Calculated properties

According to ωB97M-V/SMD//B3LYP-D4, the intermediate in the aqueous oxidation of the Si-Si bond of SiF3-SiH(SiH3)2 (a cluster model of silicon) by peracetic acid (3 further explicit waters, etchant at 1 mol/L, multistep oxidation; at this point: adduct) has a Wiberg bond index of the Si–Si bond to the leaving group of 0.84, an IAO partial charge of the central Si of 1.68 e, a net atomic charge of the leaving Si from IAO population analysis of -0.09 e and a Si-O WBO (newly formed bond) of 0.50.
According to ωB97M-V/SMD//B3LYP-D4, the intermediate in the aqueous oxidation of the Si-Si bond of Si(OH)3-SiH2PH2 (a cluster model of phosphorus-doped silicon) by HO2⁻ (3 further explicit waters, etchant at 1 mol/L, multistep oxidation; at this point: adduct) has a Wiberg bond index of the Si–Si bond to the leaving group of 0.80, an IAO partial charge of the central Si of 1.52 e and a net atomic charge of the leaving Si from IAO population analysis of 0.26 e.
At the ωB97M-V/SMD//B3LYP-D4 level, the second transition state of HF2⁻-induced Si-Si bond cleavage in the Si cluster model SiH2(SiH3)-SiH3 in aqueous solution (no further explicit waters, etchant at 1 mol/L, associative path; at this point: Si-Si breaks) shows a Wiberg bond index of the Si–Si bond to the leaving group of 0.61, an IAO partial charge of the central Si of 0.66 e and a net atomic charge of the leaving Si from IAO population analysis of 0.01 e.
At the ωB97M-V/SMD//B3LYP-D4 level, the second transition state in the aqueous oxidation of the Si-Si bond of SiF3-SiH2BH3⁻ (a cluster model of boron-doped silicon) by H2O2 (3 further explicit waters, etchant at 1 mol/L, multistep oxidation; at this point: Si-O forms, Si-Si breaks, O-O breaks and H transfer) shows a Wiberg bond index of the Si–Si bond to the leaving group of 0.71, an IAO partial charge of the central Si of 1.68 e and a net atomic charge of the leaving Si from IAO population analysis of 0.30 e.
At the ωB97M-V/SMD//B3LYP-D4 level, the first transition state in the aqueous cleavage of the Si-Si bond of SiHF-Si on an edge of a ten-atom cage cut from silicon and capped with H, as on a (100) face (a cluster model of silicon) by acid hydrolysis with H3O⁺ (3 further explicit waters, etchant at 1 mol/L, associative path; at this point: Si-O forms and 2 H transfers) shows a Wiberg bond index of the Si–Si bond to the leaving group of 0.86, an IAO partial charge of the central Si of 0.88 e, a net atomic charge of the leaving Si from IAO population analysis of -0.07 e and a Wiberg index of the developing Si···O bond of 0.40.
At the ωB97M-V/SMD//B3LYP-D4 level, the first transition state in the aqueous oxidation of the Si-Si bond of Si(OH)2-Si on an edge of a ten-atom cage cut from silicon and capped with H, as on a (100) face (a cluster model of silicon) by H2O2 with HF (3 further explicit waters, etchant at 1 mol/L, its parts already together, multistep oxidation; at this point: Si-O forms and H transfer) shows a Wiberg bond index of the Si–Si bond to the leaving group of 0.89, an IAO partial charge of the central Si of 1.08 e, a net atomic charge of the leaving Si from IAO population analysis of -0.03 e and a Wiberg index of the developing Si···O bond of 0.35.
According to ωB97M-V/SMD//B3LYP-D4, the first transition state in the aqueous cleavage of the Si-Si bond of SiHF2-SiH3 (a cluster model of silicon) by acid hydrolysis with H3O⁺ (3 further explicit waters, etchant at 1 mol/L, associative path; at this point: Si-O forms and H transfer) has a Wiberg bond index of the Si–Si bond to the leaving group of 0.93, an IAO partial charge of the central Si of 1.31 e, a net atomic charge of the leaving Si from IAO population analysis of 0.31 e and a Wiberg index of the developing Si···O bond of 0.37.
At the ωB97M-V/SMD//B3LYP-D4 level, the first intermediate in the aqueous oxidation of the Si-Si bond of SiF3-SiF3 (a cluster model of silicon) by peracetic acid (3 further explicit waters, etchant at 1 mol/L, multistep oxidation; at this point: with the bond whole) shows a Wiberg bond index of the Si–Si bond to the leaving group of 0.81, an IAO partial charge of the central Si of 1.57 e and a net atomic charge of the leaving Si from IAO population analysis of 1.63 e.
At the ωB97M-V/SMD//B3LYP-D4 level, the first transition state in the aqueous cleavage of the Si-Si bond of Si(OH)3-SiH2F (a cluster model of silicon) by HF2⁻ (3 further explicit waters, etchant at 1 mol/L, associative path; at this point: Si-F forms) shows a Wiberg bond index of the Si–Si bond to the leaving group of 0.86, an IAO partial charge of the central Si of 1.52 e, a net atomic charge of the leaving Si from IAO population analysis of 0.81 e and a Wiberg index of the developing Si···F bond of 0.24.
At the ωB97M-V/SMD//B3LYP-D4 level, the second transition state in the aqueous cleavage of the Si-Si bond of SiF3-SiF3 (a cluster model of silicon) by water (3 further explicit waters, in pure water, associative path; at this point: Si-O breaks and H transfer) shows a Wiberg bond index of the Si–Si bond to the leaving group of 0.80, an IAO partial charge of the central Si of 1.61 e and a net atomic charge of the leaving Si from IAO population analysis of 1.54 e.
At the ωB97M-V/SMD//B3LYP-D4 level, the first transition state in the aqueous cleavage of the Si-Si bond of SiH2(SiH3)-SiH3 (a cluster model of silicon) by HF2⁻ (no further explicit waters, etchant at 1 mol/L, associative path; at this point: Si-F forms) shows a Wiberg bond index of the Si–Si bond to the leaving group of 0.77, an IAO partial charge of the central Si of 0.59 e, a net atomic charge of the leaving Si from IAO population analysis of 0.13 e and a Wiberg index of the developing Si···F bond of 0.34.
At the ωB97M-V/SMD//B3LYP-D4 level, the first transition state in the aqueous oxidation of the Si-Si bond of SiF3-SiH3 (a cluster model of silicon) by H2O2 with HF (3 further explicit waters, etchant at 1 mol/L, its parts already together, multistep oxidation; at this point: Si-O forms and 2 H transfers) shows a Wiberg bond index of the Si–Si bond to the leaving group of 0.91, an IAO partial charge of the central Si of 1.64 e, a net atomic charge of the leaving Si from IAO population analysis of 0.32 e and a Wiberg index of the developing Si···O bond of 0.38.
According to ωB97M-V/SMD//B3LYP-D4, TS2 for the aqueous ClO⁻ oxidation of the Si-Si bond in the SiH(OH)2-SiH3 silicon cluster (3 further explicit waters, etchant at 1 mol/L, multistep oxidation; at this point: Si-O forms, Si-Si breaks and O-Cl breaks) has a Wiberg bond index of the Si–Si bond to the leaving group of 0.71, an IAO partial charge of the central Si of 1.32 e and a net atomic charge of the leaving Si from IAO population analysis of 0.30 e.
At the ωB97M-V/SMD//B3LYP-D4 level, the intermediate in the aqueous cleavage of the Si-Si bond of Si(SiH3)2F-SiH3 (a cluster model of silicon) by OH⁻ with N(CH3)4⁺ (3 further explicit waters, etchant at 1 mol/L, its parts already together, associative path; at this point: adduct) shows a Wiberg bond index of the Si–Si bond to the leaving group of 0.95, an IAO partial charge of the central Si of 0.61 e, a net atomic charge of the leaving Si from IAO population analysis of 0.35 e and a Si-O WBO (newly formed bond) of 0.49.
According to ωB97M-V/SMD//B3LYP-D4, TS-1 of Si-Si bond breaking by HF in the silicon model cluster SiH2(SiH3)-SiH3 in aqueous solution (2 further explicit waters, etchant at 1 mol/L, associative path; at this point: Si-F forms and 2 H transfers) has a Wiberg bond index of the Si–Si bond to the leaving group of 0.96, an IAO partial charge of the central Si of 0.57 e, a net atomic charge of the leaving Si from IAO population analysis of 0.31 e and a Wiberg index of the developing Si···F bond of 0.34.
At the ωB97M-V/SMD//B3LYP-D4 level, the third transition state in the aqueous oxidation of the Si-Si bond of Si(OH)F-Si on an edge of a ten-atom cage cut from silicon and capped with H, as on a (100) face (a cluster model of silicon) by peracetic acid with HF (3 further explicit waters, etchant at 1 mol/L, its parts already together, multistep oxidation; at this point: Si-O forms, Si-Si breaks, O-O breaks and 4 H transfers) shows a Wiberg bond index of the Si–Si bond to the leaving group of 0.70, an IAO partial charge of the central Si of 1.22 e and a net atomic charge of the leaving Si from IAO population analysis of 0.02 e.
According to ωB97M-V/SMD//B3LYP-D4, the first intermediate in the aqueous cleavage of the Si-Si bond of Si(OH)-Si at a corner of a ten-atom cage cut from silicon and capped with H, as on a (111) face (a cluster model of silicon) by NH2O⁻ (3 further explicit waters, etchant at 1 mol/L, associative path; at this point: adduct) has a Wiberg bond index of the Si–Si bond to the leaving group of 0.73, an IAO partial charge of the central Si of 0.76 e and a net atomic charge of the leaving Si from IAO population analysis of 0.04 e.
At the ωB97M-V/SMD//B3LYP-D4 level, the fourth intermediate in the aqueous oxidation of the Si-Si bond of SiF3-SiF3 (a cluster model of silicon) by H2O2 (3 further explicit waters, etchant at 1 mol/L, multistep oxidation; at this point: adduct) shows a Wiberg bond index of the Si–Si bond to the leaving group of 0.78, an IAO partial charge of the central Si of 1.60 e and a net atomic charge of the leaving Si from IAO population analysis of 1.51 e.
At the ωB97M-V/SMD//B3LYP-D4 level, the second transition state in the aqueous oxidation of the Si-Si bond of SiF3-Si(SiH3)(GeH3)2 (a cluster model of SiGe) by HO2⁻ (3 further explicit waters, etchant at 1 mol/L, multistep oxidation; at this point: Si-O forms, Si-Si breaks, O-O breaks and H transfer) shows a Wiberg bond index of the Si–Si bond to the leaving group of 0.57, an IAO partial charge of the central Si of 1.81 e and a net atomic charge of the leaving Si from IAO population analysis of -0.13 e.